Formula & Space group & Case & Theory & Remark & Result \\
\hline
In-Ga-Zn oxide (amorphous, 1:3:6 metal atomic ratio) & - & O atom (bonded to 1 In, 1 Ga and 1 Zn; 3.34 Å from the defect) at an O vacancy with one H 4.0 Å away (charge -1; as H on metal; the missing O was bonded to 2 Ga and 2 Zn; the metals nearest to the vacant site are Ga at 1.3 Å, Zn at 1.8 Å, Zn at 2.0 Å, Zn at 3.1 Å and Ga at 3.6 Å) & DFT-r2SCAN & such values missed their lab check; a learned potential made the glass; metals trap two of the electrons, and in HSE06 such forms are almost never as stable as charge +1; includes a lasting rearrangement of the glass & ¹⁷O C_Q 4.85 MHz; η$_{Q}$ 0.32 \\
single Ir interstitial in H-free a-SiOC containing 9% C & - & charge q = +1, average of all cells & HSE06 on r2SCAN geometries & not checked against measurements; the glass is a bond-switching model & migration barrier over 10 Å from the lowest-energy site 3.90 eV \\
sphalerite (ZnS) & - & Ge$_{Zn}$ center, net spin moment: 1 μB for charge +1, 0 μB for charge 0 & DD-r2SCAN & - & mass-weighted atomic displacement between the relaxed +1 and 0 charge states 2.27 amu^½ Å; largest atomic displacement between the +1 and 0 charge states 0.17 Å \\
monoclinic HfO2 & P21/c & Mg on Hf's site next to Sn on Hf's site, charge -2, atom: Mg with 7 O at 2.01 to 2.51 Å, part of the defect & r2SCAN ΔSCF & such values missed their lab check, which had only other elements; the frozen core may make Mg's shifts 10 to 20% too large & ΔE$_{B}$(Mg 2p) relative to Mg_Hf (q = -2) 0.01 eV; initial-state term of ΔE$_{B}$(Mg 2p) (reference: Mg on the Hf site, defect charge -2) 0.02 eV; Mg 2p XPS shift due to final-state effects (referenced to magnesium substituting for hafnium in the -2 charge state) -0.01 eV \\
HfZrO4 & Pc & N on O's site next to N on O's site, polar orthorhombic phase, Hf and Zr in alternate (001) planes, charge -1, spin 1/2, on the O site with 2 Hf and 1 Zr at a mean 2.11 Å and the O site with 2 Hf and 2 Zr at a mean 2.19 Å, about C1 symmetry, nucleus: Hf with 6 O at 2.04 to 2.25 Å and 1 N at 2.17 Å, 2.17 Å from the atom with the most spin & DFT-HSE06 & this charge is never the stable one & ∫(ρ↑ − ρ↓) dV over the atom's Voronoi cell -0.004 electrons; atomic s spin population ρ$_{s}$ (PAW sphere) -0.001 electrons; d-orbital spin population in the atom's PAW sphere -0.007 electrons \\
(Sr, Si)-codoped w-GaN with Sr on 8.33% and Si on 8.33% of cation sites & - & fully relaxed, one Ga$_{40}$Sr$_{4}$Si$_{4}$N$_{48}$ SQS, uniform switching through the layered hexagonal (P6_3/mmc) structure & DFT-r2SCAN & the same calculation in r2SCAN+rVV10 missed its lab check; real films switch at far lower fields & intrinsic E$_{c}$ from the steepest slope of the path (forward) 46.2 MV/cm; E$_{c}$,int from the path's maximum slope, backward direction 48.7 MV/cm \\
am-Al$_{2}$O$_{3}$ with a surface OH concentration of 7.2 per nm² & - & N atom (in C16H41N4Ta; bonded to 2 C and Ta) of reacted Ta(NtBu)(NEt2)3 (turned into C16H41N4Ta (with H2 from the slab, on O)), adsorbate coverage of 0.45 per nm² & HSE06 ΔSCF on r2SCAN+rVV10 geometries & not checked against measurements; one small patch, and a learned potential made the glass; the surface is metastable, as it has a lower form; other products may be lower & core-level nitrogen 1s binding-energy shift relative to N bonded to 2 C and Ta in gaseous Ta(NtBu)(NEt2)3 0.76 eV \\
O*-driven removal of the hfac ligand from Rh(hfac)* as adsorbed CF$_{3}$C(O)$_{2}$CHC(CF$_{3}$)O on rhodium(100), leaving Rh* & - & hfac: hexafluoroacetylacetonate & optB88-vdW//rev-vdW-DF2 & this method puts whole depositions too far uphill; a bond is so stretched that an adsorbate may be little more than its pieces & surface reaction energy ΔE, each adsorbate in its own cell 0.59 eV \\
bare, distorted (100) surface of cubic TaN & - & As atom (bonded to 3 H, and to Ta of the surface) of intact adsorbed AsH3, adsorbate coverage of 0.65 per nm² & PBEsol ΔSCF on r2SCAN+rVV10 geometries & its lab check passed, but had no case like this; the thin slab distorts; the surface is metastable, as it has a lower form; the slab is probably too thin, so it may be 0.4 eV off; its calibration, in a metal, may not carry over; at best metastable, as a reacted form is lower & BE(As 3d5/2) relative to the Fermi edge with single-line experimental calibration 43.52 eV \\
cubic RhAl & #221 & La dissolved, chemical-potential range limited by precipitation of the pure elements or by vacancies forming spontaneously, without other compounds as competing phases & PBEsol on r2SCAN geometries & the same calculation in r2SCAN missed its lab check; this route is in doubt & equilibrium E$_{a}$ for Al-vacancy-assisted diffusion from the ground-state site, Rh-rich 1.70 eV; activation energy for Al-vacancy-mediated diffusion at equilibrium under Al-rich conditions, referenced to the most stable site 3.63 eV \\
4H-SiC & - & Be$_{Si}$ center, 4H polytype, charge -1, spin 1/2, on the hexagonal site of Si, about Cs symmetry, nucleus: Be with 3 C at 1.82 to 1.83 Å, part of the defect, 2.29 Å from the atom with the most spin & DFT-HSE06 & - & ⁹Be hyperfine tensor principal value of least absolute size -0.20 MHz; intermediate-magnitude principal ⁹Be hyperfine value 3.96 MHz; principal hyperfine value of Be-9, largest in magnitude 4.07 MHz \\
beta-Ga2O3 & C2/m & Pb on Ga's site, octahedral Ga site, charge +1 & PBEsol (partly with r2SCAN force constants) + T-matrix & not checked against measurements; the defect's scattering is probably a little low; a charged defect's resonance can depend on the cell's size & ν$_{res}$, lowest resonant scattering frequency of phonons, sharp or broad, from phase shifts 2.1 THz \\
gaseous Sc(NH2)(NEtMe)2⁻ & - & doublet, anion of: amidobis(ethylmethylamido)scandium & ωB97X-D3(BJ) & - & Hirshfeld partial charge on scandium 0.12 e; Hirshfeld partial charge on the amido ligand -0.33 e; Hirshfeld charge on each ethylmethylamido ligand -0.39 e; integrated spin density on the Sc atom (Hirshfeld partitioning) 0.85; spin population of the amido fragment from Hirshfeld analysis 0.03; Hirshfeld spin population on each ethylmethylamido ligand 0.05 \\
gaseous Ru(CO)3(py) & - & name: tricarbonyl(pyridine)ruthenium & G0W0@ωB97X-D3(BJ)//ωB97X-D3(BJ) & not checked against measurements & E$_{B}$ of occupied level 25 (numbered from the HOMO, degenerate levels grouped) 33.6 eV \\
GaSb (F-43m) with Si on 6.25% of the Ga sites (1.1×10²¹ cm⁻³) & - & periodic array of neutral dopants, at the undoped r2SCAN+rVV10 lattice, no spin-orbit coupling & TASK on r2SCAN geometries & not checked against measurements & n/N$_{D}$ 1 \\
CH$_{3}$OH* → CH$_{3}$* + OH* on Co/Si-terminated CoSi$_{2}$(110) & - & - & rev-vdW-DF2 & this method missed its lab check & barrier height from the adsorbed reactant to the transition state 1.18 eV; transition-state energy relative to the gas-phase reactant 0.51 eV \\